DFT results

Formula, Symmetry, Method, Result
Na₂In₂SiS₆, Cc, DFT (r2SCAN), shallow-donor binding energy in the hydrogenic effective-mass approximation 118.7 meV; effective donor Bohr radius aD 8.3 Å; static dielectric constant for point-charge screening 7.6
LaAg₂Ga₃, P6/mmm, DFT (r2SCAN), net magnetic moment μ 0.00 μ_B/atom